Calculated properties

HISS gives V_O near the SiO$_2$/relaxed Si$_{0.25}$Ge$_{0.75}$(001) interface (at a depth of 1.6 Å in amorphous SiO$_2$ from interface 2, 2-fold coordinated by Si) (remark: one site in one model; one charge is only metastable; the same calculation in HSE06 missed its lab check) a +2/+1 CTL relative to the Si$_{0.25}$Ge$_{0.75}$ VBM of -0.03 eV, a +2/0 CTL relative to the Si$_{0.25}$Ge$_{0.75}$ VBM of -1.23 eV and a +1/0 CTL relative to the Si$_{0.25}$Ge$_{0.75}$ VBM of -2.43 eV.